r2SCAN ΔSCF predicts that a Ga atom (neighbours O at 1.85, 1.87, 1.88, 2.01 and 2.09 Å; nearest metal In at 3.21 Å) in amorphous oxide with a metal composition of In:Ga:Zn = 10:1:1 (undefected host, quenched structure no. 4) (remark: not checked against measurements; a learned potential made the glass) has a XPS chemical shift ΔEb of the Ga 2p level relative to its mean in the defect-free film of 0.04 eV.
LAK ΔSCF on r2SCAN geometries gives a Ga atom (neighbours O at 1.89, 1.92 and 2.02 Å; H at 1.53 Å; nearest metal In at 3.04 Å; 1.53 Å from the defect) at interstitial H (charge -1; as H on metal; nearest metals Ga at 1.5 Å, Ga at 2.8 Å, Zn at 3.0 Å, Ga at 3.1 Å and Zn at 3.7 Å) in amorphous InGaZnO4 of low density (5.24 g/cm³) (remark: not checked against measurements; a learned potential made the glass; usually not the lowest form at this charge; without the cell's charged background, about 0.2 eV higher per unit of positive charge) a XPS chemical shift ΔEb of the Ga 2p level relative to its mean in the defect-free film of 0.18 eV.
r2SCAN ΔSCF predicts that Zn_Ga in beta-gallia in C2/m (charge -1, on the Ga site with 6 O at 1.94 to 2.07 Å, atom: Ga with 6 O at 1.90 to 2.10 Å, 3.0 Å from the defect) (remark: such values missed their lab check, which had only other elements) has a gallium 2p core-electron binding energy minus its value at the same site in the defect-free lattice of -0.51 eV, a Ga 2p core-level shift with respect to the site-averaged pristine bulk value of -0.56 eV, an initial-state Ga 2p binding-energy shift with respect to the corresponding site in the pristine crystal of -0.51 eV and a ΔEB(Ga 2p) due to final-state effects (vs. the same site in the pristine host) of 0.00 eV.
r2SCAN ΔSCF gives a Ga atom (neighbours O at 1.79, 1.84, 1.85 and 1.91 Å; nearest metal In at 2.98 Å) in amorphous oxide of In and Ga in the atomic ratio 3:1 (undefected host, quenched structure no. 2) (remark: not checked against measurements; a learned potential made the glass) a XPS chemical shift ΔEb of the Ga 2p level relative to its mean in the defect-free film of -0.19 eV.
LAK ΔSCF on r2SCAN geometries predicts that a Ga atom (with a share of the trapped electrons; neighbours O at 1.86, 1.90 and 1.99 Å; nearest metal In at 2.55 Å; 1.61 Å from the defect) at an O vacancy (charge 0; the missing O was bonded to 1 In and 2 Ga; nearest metals Ga at 1.6 Å, In at 2.2 Å, Ga at 3.1 Å, Ga at 3.7 Å and In at 3.8 Å) in amorphous oxide of In and Ga in the atomic ratio 1:1 (remark: not checked against measurements; a learned potential made the glass) has a XPS chemical shift ΔEb of the Ga 2p level relative to its mean in the defect-free film of -0.42 eV.
HSE06 ΔSCF on r2SCAN geometries predicts that a Ga atom (neighbours O at 1.85, 1.86, 1.87 and 1.91 Å; nearest metal Zn at 2.88 Å; 2.62 Å from the defect) at an O vacancy (charge +2; the missing O was bonded to 3 Ga; nearest metals Ga at 2.3 Å, Ga at 2.6 Å, Ga at 2.8 Å, Ga at 2.8 Å and Zn at 2.9 Å) in amorphous In-Ga-Zn oxide (In:Ga:Zn = 1:3:2) (remark: not checked against measurements; a learned potential made the glass; without the cell's charged background, about 0.2 eV higher per unit of positive charge) has a XPS chemical shift ΔEb of the Ga 2p level relative to its mean in the defect-free film of 0.46 eV.
r2SCAN ΔSCF on HSE06 geometries predicts that a Ga atom (bonded to 3 N at 1.94 Å; 2.0 Å from the defect's centre; 6.0 Å into the Al0.25Ga0.75N from the interface at the Ga face (0001) of Al0.25Ga0.75N) at an N vacancy (charge +1; 6.1 Å into the Al0.25Ga0.75N from the interface at the N face (000-1) of Al0.25Ga0.75N) in a stack of Al₂O₃ layer on the (0001) surface of Al₀.₂₅Ga₀.₇₅N (remark: atoms' shifts narrowly missed their lab check; one small model of the interface; the glass has partly ordered) has a Ga 2p binding energy shift referenced to the average in the interior of defect-free Al₀.₂₅Ga₀.₇₅N of 0.58 eV.
LAK ΔSCF on r2SCAN geometries gives the nearest metal to an H on metal at an O vacancy holding one H (charge +1) in amorphous oxide with a metal composition of In:Ga:Zn = 2:3:1 (remark: not checked against measurements; a learned potential made the glass; without the cell's charged background, about 0.2 eV higher per unit of positive charge; some sites include a lasting rearrangement of the glass) an avg. ΔBE(Ga 2p) (6 Ga sites, vs. mean Ga BE of the defect-free film) of 0.10 eV, a Ga 2p CLS (min. of 6 Ga sites, site BE minus average Ga BE in the defect-free film) of -0.23 eV and an Eb(Ga 2p, highest of 6 Ga sites) − Eb(Ga 2p, defect-free film mean) of 0.27 eV.
PBEsol ΔSCF on r2SCAN geometries gives the P_N-v_N associate in wurtzite gallium(III) nitride (charge +3, atom: Ga with 2 N at 1.85 Å and 1 P at 2.17 Å, 2.2 Å from the defect) (remark: such values missed their lab check, which had only other elements) a Ga 2p core-level shift relative to the perfect crystal of 1.65 eV.
LAK ΔSCF on r2SCAN geometries gives a Ga atom (neighbours O at 1.79, 1.87, 1.88 and 2.00 Å; nearest metal Ga at 2.84 Å; 3.25 Å from the defect) at interstitial H (charge +1; as a hydroxyl; nearest metals Ga at 2.3 Å, Zn at 2.5 Å, Zn at 2.9 Å, In at 3.0 Å and In at 3.1 Å) in amorphous oxide with a metal composition of In:Ga:Zn = 2:2:1 (remark: not checked against measurements; a learned potential made the glass; without the cell's charged background, about 0.2 eV higher per unit of positive charge) a XPS chemical shift ΔEb of the Ga 2p level relative to its mean in the defect-free film of 0.18 eV.
r2SCAN ΔSCF predicts that a Ga atom (neighbours O at 1.83, 1.86 and 1.89 Å; H at 1.56 Å; nearest metal Zn at 2.99 Å; 1.56 Å from the defect) at interstitial H (charge -1; as H on metal; nearest metals Ga at 1.6 Å, Ga at 2.5 Å, In at 2.7 Å, Ga at 2.9 Å and Ga at 3.4 Å) in amorphous oxide with a metal composition of In:Ga:Zn = 1:4:1 (remark: not checked against measurements; a learned potential made the glass; usually not the lowest form at this charge; without the cell's charged background, about 0.2 eV higher per unit of positive charge) has a XPS chemical shift ΔEb of the Ga 2p level relative to its mean in the defect-free film of -0.38 eV.
LAK ΔSCF on r2SCAN geometries gives a metal with a share of the trapped electrons at an O vacancy (charge 0) in amorphous oxide with a metal composition of In:Ga:Zn = 3:1:1 (remark: not checked against measurements; a learned potential made the glass; some sites may ionize in a larger cell) an avg. ΔBE(Ga 2p) (6 Ga sites, vs. mean Ga BE of the defect-free film) of -0.24 eV, a Ga 2p CLS (min. of 6 Ga sites, site BE minus average Ga BE in the defect-free film) of -0.56 eV, an Eb(Ga 2p, highest of 6 Ga sites) − Eb(Ga 2p, defect-free film mean) of 0.42 eV and a Ga 2p binding energy shift scatter (1σ, 6 sites where the selected atom is Ga) of 0.38 eV.
HSE06 ΔSCF on r2SCAN geometries predicts that a Ga atom (with a share of the trapped electrons; neighbours O at 1.88, 1.92 and 2.06 Å; nearest metal Ga at 2.61 Å; 1.63 Å from the defect) at an O vacancy (charge 0; the missing O was bonded to 3 Ga; nearest metals Ga at 1.6 Å, Ga at 1.8 Å, Ga at 2.4 Å, Zn at 2.7 Å and Ga at 3.5 Å) in amorphous oxide with a metal composition of In:Ga:Zn = 1:2:1 (remark: not checked against measurements; a learned potential made the glass) has a XPS chemical shift ΔEb of the Ga 2p level relative to its mean in the defect-free film of -0.05 eV.
PBEsol ΔSCF on r2SCAN geometries gives Pᵢ in zinc-blende gallium(III) phosphide in F-43m (charge -1, atom: Ga with 4 P at 2.25 to 2.38 Å, 2.2 Å from the defect) (remark: such values missed their lab check, which had only other elements) a Ga 2p core-level shift relative to the perfect crystal of -0.60 eV.
r2SCAN ΔSCF predicts that a Ga atom (with a share of the trapped electrons; neighbours O at 1.88, 1.90 and 1.91 Å; nearest metal Zn at 2.68 Å; 1.43 Å from the defect) at an O vacancy (charge 0; the missing O was bonded to 1 Ga and 3 Zn; nearest metals Ga at 1.4 Å, Zn at 1.7 Å, Zn at 2.0 Å, Zn at 2.2 Å and In at 2.9 Å) in amorphous oxide with a metal composition of In:Ga:Zn = 1:1:2 (remark: not checked against measurements; a learned potential made the glass) has a XPS chemical shift ΔEb of the Ga 2p level relative to its mean in the defect-free film of -0.53 eV.
PBEsol ΔSCF on HSE06 geometries gives a Ga atom (bonded to 5 O at 1.83 to 2.04 Å; 2.6 Å from the defect's centre; 1.0 Å into the amorphous InGaZnO4 from the interface) at interstitial H (charge +1; 0.5 Å into the amorphous HfO2 from the interface) in a stack of bilayer of a-HfO₂ on top of a-InGaZnO₄ (remark: atoms' shifts narrowly missed their lab check; one small model of the interface) a Ga 2p CLS vs. mean BE inside defect-free a-InGaZnO₄ of 0.08 eV, an initial-state contribution to the Ga 2p core-level shift relative to the mean line position inside defect-free amorphous InGaZnO₄ of -0.01 eV and a final-state contribution to the Ga 2p core-level shift relative to the mean line inside defect-free amorphous InGaZnO₄ of 0.09 eV.
r2SCAN ΔSCF on HSE06 geometries gives a Ga atom (bonded to 3 N at 1.89 to 2.00 Å and 1 O at 2.01 Å; 2.2 Å from the defect's centre; 0.4 Å into the GaN from the interface at the N face (000-1) of GaN) at interstitial H (charge +1; 2.5 Å into the GaN from the interface at the N face (000-1) of GaN) in a stack of SiO₂/GaN (polar faces) (remark: atoms' shifts narrowly missed their lab check; one small model of the interface) a ΔBE (Ga 2p, same atom, with defect minus without) of 1.05 eV.
LAK ΔSCF on r2SCAN geometries predicts that a Ga atom (with a share of the trapped electrons; neighbours O at 1.92, 2.07 and 2.16 Å; H at 1.70 Å; nearest metal Ga at 2.54 Å; 1.17 Å from the defect) at an O vacancy holding one H (charge -1; as H on metal; the missing O was bonded to 2 Ga and 1 Zn; nearest metals Ga at 1.2 Å, Ga at 1.8 Å, Zn at 2.5 Å, Ga at 3.3 Å and Ga at 3.3 Å) in amorphous oxide of Ga and Zn in the atomic ratio 5:1 (remark: not checked against measurements; a learned potential made the glass; metals trap two of the electrons, and in HSE06 such forms are almost never as stable as charge +1; without the cell's charged background, about 0.2 eV higher per unit of positive charge) has a XPS chemical shift ΔEb of the Ga 2p level relative to its mean in the defect-free film of -0.59 eV.
PBEsol ΔSCF on r2SCAN geometries gives the v_As-v_In associate in CuAu-I ordered In₀.₅Ga₀.₅As (In and Ga in alternate (001) planes (the real alloy is mostly random), charge 0, atom: Ga with 3 As at 2.40 to 2.42 Å, 3.1 Å from the defect) (remark: such values missed their lab check, which had only other elements; one k-point can split like atoms by about 0.3 eV) a Ga 2p core-level shift relative to the perfect crystal of 0.38 eV.
HSE06 ΔSCF on r2SCAN geometries gives a Ga atom (with a share of the trapped electrons; neighbours O at 1.82, 1.88 and 1.91 Å; nearest metal Zn at 2.57 Å; 1.77 Å from the defect) at an O vacancy (charge 0; the missing O was bonded to 2 Ga and 2 Zn; nearest metals Zn at 1.7 Å, Ga at 1.8 Å, Ga at 1.8 Å, Zn at 2.6 Å and Zn at 3.1 Å) in amorphous Ga-Zn oxide (Ga:Zn = 1:1) (remark: not checked against measurements; a learned potential made the glass) a XPS chemical shift ΔEb of the Ga 2p level relative to its mean in the defect-free film of -0.48 eV.